Calculated properties

At the r2SCAN+SOC + Boltzmann transport with a constant mean free path level, Ag2Te2O7 in Imma (r2SCAN structure, axes a < c < b) (remark: the same calculation in r2SCAN missed its lab check; its Fermi surface is small, so slight doping could change this greatly; it has a gap, or nearly one, in some functional, so may be no metal; so anisotropic that a polycrystal's value can lie far from the mean) shows an ordinary low-field Hall coefficient R_H for B ∥ a at 295 K (negative for electrons) of -68.0 ×10⁻¹⁰ m³/C, an ordinary Hall coefficient R_0 at 295 K in a weak field parallel to b (negative for electron-like carriers) of -99.8 ×10⁻¹⁰ m³/C, an ordinary Hall resistivity per unit field ρ_H/B at 295 K for weak B along c (negative for electron-like conduction) of -170 ×10⁻¹⁰ m³/C and an ordinary Hall effect (OHE) coefficient averaged over orientations at 295 K (weak field, negative for electrons) of -112 ×10⁻¹⁰ m³/C. According to r2SCAN+SOC + Boltzmann transport with a constant mean free path, LaRhGe2 in Cmcm (r2SCAN structure, axes c < a < b) (remark: the same calculation in r2SCAN missed its lab check; a component's sign depends on the scattering that is assumed; so anisotropic that a polycrystal's value can lie far from the mean) has an ordinary low-field Hall coefficient R_H for B ∥ a at 295 K (negative for electrons) of 4.07 ×10⁻¹⁰ m³/C, an ordinary Hall coefficient R_0 at 295 K in a weak field parallel to b (negative for electron-like carriers) of -0.229 ×10⁻¹⁰ m³/C, an ordinary Hall resistivity per unit field ρ_H/B at 295 K for weak B along c (negative for electron-like conduction) of 1.68 ×10⁻¹⁰ m³/C and an ordinary Hall effect (OHE) coefficient averaged over orientations at 295 K (weak field, negative for electrons) of 1.84 ×10⁻¹⁰ m³/C. According to LAK + Boltzmann transport with a constant mean free path, C36 NbZn2 (r2SCAN structure) (remark: the same calculation in r2SCAN missed its lab check; the mean Hall coefficient's sign depends on the scattering that is assumed) has an ordinary low-field Hall coefficient R_H for B ∥ a at 295 K (negative for electrons) of 5.00 ×10⁻¹⁰ m³/C, an ordinary Hall resistivity per unit field ρ_H/B at 295 K for weak B along c (negative for electron-like conduction) of -5.76 ×10⁻¹⁰ m³/C and an ordinary Hall effect (OHE) coefficient averaged over orientations at 295 K (weak field, negative for electrons) of 1.41 ×10⁻¹⁰ m³/C. At the r2SCAN + Boltzmann transport with a constant mean free path level, La2H5 in I41/amd (r2SCAN structure) (remark: this method missed its lab check; the mean Hall coefficient's sign depends on the scattering that is assumed; the bands' parts of the mean Hall coefficient nearly cancel, so unequal scattering could change even its sign) shows an ordinary low-field Hall coefficient R_H for B ∥ a at 295 K (negative for electrons) of -5.80 ×10⁻¹⁰ m³/C, an ordinary Hall resistivity per unit field ρ_H/B at 295 K for weak B along c (negative for electron-like conduction) of 8.66 ×10⁻¹⁰ m³/C and an ordinary Hall effect (OHE) coefficient averaged over orientations at 295 K (weak field, negative for electrons) of -0.978 ×10⁻¹⁰ m³/C. According to LAK + Boltzmann transport with a constant relaxation time, Ca3Pd2 in R-3 (r2SCAN structure) (remark: the same calculation in r2SCAN missed its lab check on Hall coefficients for a constant mean free path; a component's sign depends on the scattering that is assumed) has an ordinary low-field Hall coefficient R_H for B ∥ a at 295 K (negative for electrons) of -3.87 ×10⁻¹⁰ m³/C, an ordinary Hall resistivity per unit field ρ_H/B at 295 K for weak B along c (negative for electron-like conduction) of -11.2 ×10⁻¹⁰ m³/C and an ordinary Hall effect (OHE) coefficient averaged over orientations at 295 K (weak field, negative for electrons) of -6.32 ×10⁻¹⁰ m³/C. At the r2SCAN + Boltzmann transport with electron-phonon scattering level, rock-salt LuBi in Fm-3m (remark: this method missed its lab check on Hall coefficients for a constant mean free path; without dispersion, so weakly bound layers or chains may lie too far apart) shows an ordinary R_H (295 K, B → 0) of 15.2 ×10⁻¹⁰ m³/C and a 295 K carrier Hall mobility (phonon scattering only) of 58 cm² V⁻¹ s⁻¹. At the PBEsol + Boltzmann transport with a constant relaxation time level, LiIrSn4 in I4/mcm (r2SCAN structure) (remark: the same calculation in r2SCAN missed its lab check on Hall coefficients for a constant mean free path; the mean Hall coefficient's sign depends on the scattering that is assumed; so anisotropic that a polycrystal's value can lie far from the mean) shows an ordinary low-field Hall coefficient R_H for B ∥ a at 295 K (negative for electrons) of 5.07 ×10⁻¹⁰ m³/C, an ordinary Hall resistivity per unit field ρ_H/B at 295 K for weak B along c (negative for electron-like conduction) of 6.56 ×10⁻¹⁰ m³/C and an ordinary Hall effect (OHE) coefficient averaged over orientations at 295 K (weak field, negative for electrons) of 5.56 ×10⁻¹⁰ m³/C. At the LAK + Boltzmann transport with a constant mean free path level, Lu3Ni7B2 in P63/mmc (r2SCAN structure) (remark: the same calculation in r2SCAN missed its lab check) shows an ordinary low-field Hall coefficient R_H for B ∥ a at 295 K (negative for electrons) of -3.63 ×10⁻¹⁰ m³/C, an ordinary Hall resistivity per unit field ρ_H/B at 295 K for weak B along c (negative for electron-like conduction) of 0.895 ×10⁻¹⁰ m³/C and an ordinary Hall effect (OHE) coefficient averaged over orientations at 295 K (weak field, negative for electrons) of -2.12 ×10⁻¹⁰ m³/C. According to LAK + Boltzmann transport with a constant relaxation time, NbPS in Immm (r2SCAN structure, axes a < b < c) (remark: the same calculation in r2SCAN missed its lab check on Hall coefficients for a constant mean free path; so anisotropic that a polycrystal's value can lie far from the mean) has an ordinary low-field Hall coefficient R_H for B ∥ a at 295 K (negative for electrons) of 0.634 ×10⁻¹⁰ m³/C, an ordinary Hall coefficient R_0 at 295 K in a weak field parallel to b (negative for electron-like carriers) of -7.30 ×10⁻¹⁰ m³/C, an ordinary Hall resistivity per unit field ρ_H/B at 295 K for weak B along c (negative for electron-like conduction) of -3.58 ×10⁻¹⁰ m³/C and an ordinary Hall effect (OHE) coefficient averaged over orientations at 295 K (weak field, negative for electrons) of -3.41 ×10⁻¹⁰ m³/C. At the r2SCAN + Boltzmann transport with a constant relaxation time level, C54 TiGe2 in Fddd (r2SCAN structure, axes a < b < c) (remark: this method missed its lab check on Hall coefficients for a constant mean free path; the mean Hall coefficient's sign depends on the scattering that is assumed) shows an ordinary low-field Hall coefficient R_H for B ∥ a at 295 K (negative for electrons) of -0.838 ×10⁻¹⁰ m³/C, an ordinary Hall coefficient R_0 at 295 K in a weak field parallel to b (negative for electron-like carriers) of -1.27 ×10⁻¹⁰ m³/C, an ordinary Hall resistivity per unit field ρ_H/B at 295 K for weak B along c (negative for electron-like conduction) of -1.23 ×10⁻¹⁰ m³/C and an ordinary Hall effect (OHE) coefficient averaged over orientations at 295 K (weak field, negative for electrons) of -1.11 ×10⁻¹⁰ m³/C. At the r2SCAN+SOC + Boltzmann transport with a constant mean free path level, LiBi in P4/mmm (r2SCAN structure) (remark: the same calculation in r2SCAN missed its lab check; a component's sign depends on the scattering that is assumed; so anisotropic that a polycrystal's value can lie far from the mean) shows an ordinary low-field Hall coefficient R_H for B ∥ a at 295 K (negative for electrons) of 0.792 ×10⁻¹⁰ m³/C, an ordinary Hall resistivity per unit field ρ_H/B at 295 K for weak B along c (negative for electron-like conduction) of -0.825 ×10⁻¹⁰ m³/C and an ordinary Hall effect (OHE) coefficient averaged over orientations at 295 K (weak field, negative for electrons) of 0.253 ×10⁻¹⁰ m³/C. According to LAK + Boltzmann transport with a constant relaxation time, YAu2 in I4/mmm (r2SCAN structure) (remark: the same calculation in r2SCAN missed its lab check on Hall coefficients for a constant mean free path; the mean Hall coefficient's sign depends on the scattering that is assumed) has an ordinary low-field Hall coefficient R_H for B ∥ a at 295 K (negative for electrons) of -3.07 ×10⁻¹⁰ m³/C, an ordinary Hall resistivity per unit field ρ_H/B at 295 K for weak B along c (negative for electron-like conduction) of 0.920 ×10⁻¹⁰ m³/C and an ordinary Hall effect (OHE) coefficient averaged over orientations at 295 K (weak field, negative for electrons) of -1.74 ×10⁻¹⁰ m³/C.